Simulation summary

compound; case; method; ¹⁴N Fermi contact hyperfine constant [MHz]; ¹⁴N dipolar HFCC A_dip (A∥ = A_iso + 2A_dip) [MHz]; e²Qq/h (¹⁴N) [MHz]; spin density integrated over the atom's Voronoi cell [electrons]
aluminum nitride; S_N–Ge_Al complex, charge -1, spin 1/2, about Cs symmetry, nucleus: N with 4 Al at 1.81 to 2.03 Å, 2.57 Å from the atom with the most spin; DD-PBE0 on HSE06 geometries; 6.22; 1.51; -1.04; 0.027